Calculated properties

[r2SCAN] amorphous indium-zinc oxide (1:2 In:Zn), O atom (bonded to 1 In and 3 Zn; 3.53 Å from the defect) at interstitial H (charge +1; as a hydroxyl; nearest metals Zn at 2.5 Å, Zn at 2.5 Å, In at 2.7 Å, In at 2.9 Å and Zn at 3.1 Å) (remark: such values missed their lab check; a learned potential made the glass; includes a lasting rearrangement of the glass): C_Q(¹⁷O) = -3.31 MHz, quadrupolar asymmetry parameter ηQ = 0.66
[r²SCAN ΔSCF on r²SCAN+rVV10 geometries] Mo(110) (clean surface), surface Mo atom (bonded to 10 Mo, and to C of the adsorbate; level with the adsorbate-free surface's top heavy atom) beside the adsorbed product of the step Me* → CH2* + H* (earlier: Me is adsorbed alone), adsorbate coverage of 0.89 per nm² (remark: the product may have lower forms): binding energy Eb of the molybdenum 3d5/2 level with respect to the Fermi energy after calibration to one experimental line = 227.82 eV, Mo 3d5/2 core-level shift with respect to the substrate line = -0.07 eV, Mo 3d5/2 initial-state shift vs. the substrate line = 0.03 eV, Mo 3d5/2 final-state shift vs. the substrate line = -0.10 eV
[ωB97M-V/SMD//B3LYP-D4] aqueous cleavage of the Si-O bond of Si(OH)3-OAl(OH)3⁻ (a cluster model of a silicate of Al) by water (helped by H3PO4), 3 additional explicit water molecules, 1 M etchant, associative mechanism (remark: this method missed its lab check; includes the metal's uptake of water; the metal may hold too few waters; forms with a further bridge, which can be much lower, were left out): ΔEel(separated reactants → reactant complex) = -86.7 kJ mol⁻¹, electronic energy change from the separated reactants to the first transition state (forming the Si-O bond) = -12.3 kJ mol⁻¹, electronic energy of formation of the first intermediate (adduct) from the isolated reactants = -28.8 kJ mol⁻¹, Eel(TS2, H transfer) − Eel(separated reactants) = -24.2 kJ mol⁻¹, ΔE_elec of INT2 (adduct) vs. separated reactants = -43.8 kJ mol⁻¹, electronic energy ΔE of the third TS (rupture of the Si–O bond) measured from the isolated reactants = -33.7 kJ mol⁻¹
[r²SCAN+rVV10] hydroxylated (101) surface of α-cristobalite SiO₂, 4.9 OH nm⁻², all single silanols, reaction OH* + MeSO3H → O3SMe* + H2O (surface group's replacement), 1.63 nm² supercell: r(Si-O), bond formed, in the product geometry = 1.67 angstrom
[PBE0-D3(BJ)//ωB97X-D3(BJ)] gas-phase dissociative electron attachment e⁻ + Sn(NEtMe) → Sn + NEtMe⁻ (remark: not checked against measurements; an atom's spin-orbit lowering may be too small): Eth (thermochemical, 0 K) = 1.92 eV
[rev-vdW-DF2//r²SCAN+rVV10] clean Cu(100) surface after uptake of 11.8 Cl atoms/nm², removal of one surface atom as CuCl(g), 1.01 nm² supercell (remark: not checked against measurements; a rebuilt layer, which a real surface needn't reach; an upper bound): energy cost of removal at the easiest site found, with any ligands abstracted from the surface = 2.63 eV
[RPBE] fluorite-type CoSi₂, rhenium–vacancy pair moving on the cobalt sublattice, path: the lowest for long-range travel (remark: not checked against measurements): lowest principal component of the activation elastic dipole tensor, transition state minus the orientation average of the ground state (positive if the crystal expands) = -0.4 eV, second-largest eigenvalue of the migration dipole tensor P_sad − ⟨Pgs⟩, ground state averaged over its orientations, positive sign for dilation = 4.3 eV, maximum eigenvalue of the elastic dipole difference P_saddle − ⟨Pgs⟩, with ⟨ ⟩ the average over orientations (positive = expansive) = 10.3 eV
[HSE06-D3(BJ)//r²SCAN+rVV10] amorphous HfO2 with 6.7 OH per nm², reaction MoO2Cl2 → MoO2Cl* + Cl* at a full inhibitor layer of aniline (bound by aniline + OH* → C6H6N* + H2O; 4.2 per nm²), 1.19 nm² cell (remark: not checked against measurements; in the adsorbed product the ligand only bridges to the surface; one patch of a glass that a learned potential made): ΔE_rxn (separated reactants → adsorbed products) = 0.22 eV
[PBEsol (partly with r²SCAN force constants) + T-matrix and Boltzmann transport] GaInO₄Zn [R3m, no. 160], Mg_In center, ordered structure, charge state +1, phonon-carrier scattering neglected, defect concentration 1×10²⁰ cm⁻³, directionally averaged (remark: the same calculation in r2SCAN missed its lab check on dopants that give free carriers; the defect's scattering is probably a little low; the real, disordered material conducts heat much less well): lattice thermal conductivity at 300 K with defect scattering from force-constant changes only = 17.6 W m-1 K-1
[PBEsol] polar Pca2₁ ZrO₂ with cation-site Al and anion-site F fractions of 6.25% and 3.12% respectively, zero pressure, one Zr₃₀Al₂O₆₂F₂ SQS (remark: not checked against measurements): ε∞ (mean) = 5.32
[r²SCAN+rVV10] clean W(110) surface after uptake of 7.1 H atoms/nm², reaction 1/2 H2(g) → H(surface), 0.85 nm² supercell (remark: this method missed its lab check): integral reaction energy at this coverage, averaged from zero coverage = -0.86 eV, coverage-averaged reaction energy, 4.7 nm⁻² → this coverage = -0.84 eV
[HSE06] 3R-MoS₂, W_Mo center (remark: a further charge may be stable): sole stable charge state = 0.00 e
[LDA] layered hexagonal GaN doped with 16.7 cat% La, held flat, Ga₄₀La₈N₄₈ SQS supercell, one configuration, coherent with wurtzite (0001) at +2% biaxial strain (remark: not checked against measurements): cell length a = 3.351 angstrom, c-axis lattice constant = 5.127 angstrom
[rev-vdW-DF2] the reaction Ti(NH2)Cl3* → Ti(NH2)Cl2* + Cl* on N/Ti-terminated TiN(100) (remark: this method puts whole depositions too far uphill): energy of reaction with all species adsorbed separately = 1.05 eV
[rev-vdW-DF2] CCCCC* → CCC* + C2* on Ru/Si-terminated RuSi(110) with the CsCl structure (remark: not checked against measurements): energy of reaction with all species adsorbed separately = 0.34 eV
[HISS] an O vacancy holding one H in amorphous In-Ga-Zn oxide (In:Ga:Zn = 1:3:6), mean over sites (remark: a learned potential made the glass; not checked against measurements): lowest single-hop barrier from metal-bound H to hydroxyl, charge state +1 = 1.51 eV, easiest single-hop barrier for hydrogen migration among the metal cations, charge state +1 = 1.53 eV
[r²SCAN+rVV10] hydroxylated β-Ga2O3(010), with 5.8 terminal OH and 5.8 bridging OH per nm², reaction O-H* + GaEt3 → O-GaEt2* + C2H6 (first ligand exchange), 1.37 nm² cell (remark: this method missed its lab check on barriers; a lower path may exist): activation barrier relative to the adsorbed state = 0.75 eV, transition-state energy relative to the separated reactants = -0.58 eV, reverse reaction barrier relative to the adsorbed product state = 1.51 eV, effective energy barrier including the desorption step (largest climb from any state to any later state) = 0.75 eV
[LDA] Ba-substituted polar orthorhombic Hf₀.₅Zr₀.₅O₂ with Ba on 9.38% of cation sites and 4.69% of the O sites vacant to compensate it, unstressed, one Zr₁₅Hf₁₄Ba₃O₆₁ special quasi-random structure, single-domain, long axis labelled 1, positive 3 along the polarization relative to the fluorite parent phase (remark: not checked against measurements; a more distorted form of the stress-free polar phase is lower): piezoelectric stress constant e33 = -2.55 C/m², piezoelectric stress constant e31 = 0.54 C/m², piezoelectric stress constant e32 = -3.13 C/m², piezoelectric stress constant e15 = 0.04 C/m², piezoelectric stress constant e24 = 0.49 C/m²
[r²SCAN + Boltzmann transport with a constant mean free path] C15 LaRh₂, r2SCAN lattice parameters and atomic positions (remark: not checked against measurements): orbital magnetoresistance with the field perpendicular to the current (three-axis average, field × mean free path = 100 T nm) = 1.8 %, orbital magnetoresistance with the field perpendicular to the current (three-axis average, field × mean free path = 1000 T nm) = 52 %, ordinary (orbital) longitudinal magnetoresistance averaged over three axes at a field–mean-free-path product of 100 T nm = 0.57 %, ordinary (orbital) longitudinal magnetoresistance averaged over three axes at a field–mean-free-path product of 1000 T nm = 9.4 %
[r²SCAN+rVV10 on rescaled r²SCAN geometries] Al₂Cu [I4/mcm, no. 140], B bound to the Al vacancy, B with 4 Al and 4 Cu neighbors, incl. Al vacancy formation, μ_B from B₂H₆ with H₂ as product, μ_Al from pure Al (remark: not checked against measurements): dissolution energy neglecting zero-point vibrations = 1.97 eV, dissolution energy with r2SCAN zero-point correction = 1.60 eV
[HSE06 on r²SCAN geometries] amorphous In-Zn oxide (In:Zn = 2:1), O atom (bonded to 4 In; 3.42 Å from the defect) at interstitial H (charge -1; as a hydroxyl; nearest metals In at 2.3 Å, Zn at 2.3 Å, In at 2.4 Å, In at 2.5 Å and In at 2.9 Å) (remark: such values missed their lab check; a learned potential made the glass; it may ionize in a larger cell; metals trap two of the electrons, and in HSE06 such forms are almost never as stable as charge +1; includes a lasting rearrangement of the glass): C_Q(¹⁷O) = -2.46 MHz
[r²SCAN ΔSCF on r²SCAN+rVV10 geometries] (2×1)-reconstructed Ge(100) surface with one Ge–OH and one Ge–H per dimer, all Ge–OH on the same side of the row, O atom (in ClMoO2; bonded to Mo; one of 2 alike) of the adsorbed product of the step O-H* + MoO2Cl2 → O-MoO2Cl* + HCl, adsorbate coverage of 0.78 per nm² (remark: its lab check passed, but had no case like this; the product may have lower forms; less sure, as electrons probably drifted into a level that the hole pulls down): O 1s binding energy (referenced to the vacuum level of the adsorbate-free surface, calibrated to one measured line) = 535.23 eV
[r²SCAN+rVV10] a Ge dangling bond (backed by two Ge and one Si) near the interface of SiO2 on relaxed Si0.25Ge0.75(001), 0.5 Å into the Si0.25Ge0.75 from interface 2, total charge 0, reaction: Ge• + H2 → Ge-H + H (remark: one path at one site in one model; the released atom ends up bonded, not free; the same calculation in HSE06 missed its lab check): reverse barrier = 0.91 eV
[r²SCAN on HSE06 geometries] 4H-CSi, Nᵢ-Nᵢ pair, 4H polytype, charge +1, spin 1/2, about C1 symmetry, nucleus: N with 1 C at 1.39 Å and 2 Si at 1.67 to 1.73 Å, part of the defect, 2.14 Å from the atom with the most spin (remark: this charge is never the stable one): e²Qq/h (¹⁴N) = 2.32 MHz, Voronoi spin population of the atom = 0.159 electrons
[r2SCAN] L10 TiAl(101) / 7 atomic planes of Ta-terminated rock-salt TaN(111) / L10 TiAl(101) junction, lowest layer named first, shared in-plane supercell holding 8:13:8 surface cells, peak strain 1.2%, angle between close-packed rows across the lower interface 14°, across the upper 14°, metal on both sides oriented alike (remark: an idealized interface; a lower electronic state may exist): d_interlayer (TaN/top TiAl) = 2.38 angstrom, nearest-neighbour N–Al spacing (minimum) between the TaN and the overlying TiAl = 3.63 angstrom, nearest-neighbour N–Ti spacing (minimum) between the TaN and the overlying TiAl = 3.62 angstrom, nearest-neighbour Ta–Al spacing (minimum) between the TaN and the overlying TiAl = 2.62 angstrom, nearest-neighbour Ta–Ti spacing (minimum) between the TaN and the overlying TiAl = 2.65 angstrom
[PBE0-D3(BJ)//ωB97X-D3(BJ)] the gas-phase dissociative electron attachment e⁻ + TiMeCl → TiCl + CH3⁻ (remark: not checked against measurements): Eth (thermochemical, 0 K) = 2.72 eV
[r2SCAN] amorphous gallium-zinc oxide (1:2 Ga:Zn), Zn atom (bonded to 4 O; 3.06 Å from the defect) at interstitial H (charge -1; as a hydroxyl; nearest metals Ga at 2.3 Å, Ga at 2.5 Å, Ga at 2.6 Å, Zn at 3.1 Å and Zn at 3.1 Å) (remark: such values missed their lab check; a learned potential made the glass; metals trap two of the electrons, and in HSE06 such forms are almost never as stable as charge +1): ⁶⁷Zn quadrupole coupling constant (C_Q) = -12.4 MHz, quadrupolar asymmetry parameter ηQ = 0.80
[PBEsol ΔSCF on HSE06 geometries] SiO2 on Si0.75Ge0.25(001) strained to Si, Si atom (bonded to 1 O at 1.66 Å and 3 Si at 2.36 to 2.42 Å; 4.9 Å from the defect's centre; 0.7 Å into the Si0.75Ge0.25 from the interface) at interstitial H (charge +1; 1.0 Å into the amorphous SiO2 from the interface) in a stack (remark: atoms' shifts narrowly missed their lab check; one small model of the interface; the alloy is an ordered stand-in; the frozen core made Si's shifts 12% too large in test molecules): Si 2p binding energy shift referenced to the average in the interior of defect-free Si₀.₇₅Ge₀.₂₅ = 1.13 eV, initial-state part of ΔEB(Si 2p) w.r.t. the mean EB of interior sites in Si₀.₇₅Ge₀.₂₅ with the defect absent = 0.86 eV, total Si 2p BE shift minus its initial-state part (ref. mean line inside defect-free Si₀.₇₅Ge₀.₂₅) = 0.27 eV
[r²SCAN + a Boltzmann size-effect model] D022 Pd₃Ta [I4/mmm, no. 139], J ⟂ [1-10] within the (111) surface plane, single crystal, Fuchs-Sondheimer-type diffuse surfaces with p = 0 (remark: not checked against measurements; its bulk resistivity comes from a calculation that missed its lab check): resistivity of a 5 nm wide square wire at 295 K = 51.4 micro-ohm cm, resistivity of a 10 nm wide square wire at 295 K = 31.5 micro-ohm cm, resistivity of a 20 nm wide square wire at 295 K = 21.3 micro-ohm cm
[HSE06 (relaxed in HSE06)] nitrogen-on-oxygen substitutional defect in amorphous indium-gallium-zinc oxide (In:Ga:Zn molar ratio of 1:1:4), O site originally coordinated by three Zn at 1.91, 1.95 and 1.96 Å and one In at 2.18 Å (remark: a learned potential made the glass; not checked against measurements, and a related check on crystals missed; one site in one model): ΔE for filling V_O with ½N₂ (q = 0 → -1, EF = E_CBM, negative if favorable) = 0.84 eV, ΔE for filling V_O with ½N₂ (q = +2 → -1, EF = E_CBM, negative if favorable) = 0.48 eV
[B2GP-PLYP-D3(BJ)//ωB97X-D3(BJ)] gas-phase reaction e + SnCl₄(PH₃) → PH₃⁺ + SnCl₄ + 2e (remark: not checked against measurements): Eth (thermochemical, 0 K) = 9.84 eV
[transition-state theory on rev-vdW-DF2//r²SCAN+rVV10 (no better than guessing on published processes)] adsorbate-free Ru(0001) against model SiOCH (methylated a-SiO₂, 2.8 Si-bound CH₃ and 1.4 OH per square nanometre), initial uptake of bis(2,4-dimethylpentadienyl)ruthenium after the inhibitor bis(dimethylamino)dimethylsilane (100 Pa; a layer with a one-molecule gap in each cell wherever it stays, which leaves SiOCH with none), partial pressure of the precursor: 10 Pa (remark: this method missed its lab check on sticking probabilities; first steps on ideal surfaces, not a film's selectivity; one patch of a glass that a learned potential made; the slab may have a lower form; this approach missed its lab check on selectivity; uptake on Ru(0001) may be too high; uptake on SiOCH may be too low): lg of the substrate-to-substrate uptake rate ratio, Ru(0001) divided by SiOCH, T = 150 °C = 11.5, lg of the substrate-to-substrate uptake rate ratio, Ru(0001) divided by SiOCH, T = 250 °C = 10.2, lg of the substrate-to-substrate uptake rate ratio, Ru(0001) divided by SiOCH, T = 350 °C = 8.9